Simulation summary

crystal  symmetry  functional  remark  mixing enthalpy (reference states: Al and In, both in space group Fm-3m) [meV/atom]
AlIn3  Pm-3m, cubic  MACE-MPA-0 (machine-learned potential)  doubtful: the cell and its end members may not have kept one structure  117.3
Al3In  Pm-3m, cubic  r2SCAN  doubtful: it includes the strain energy of another functional's geometry  170.9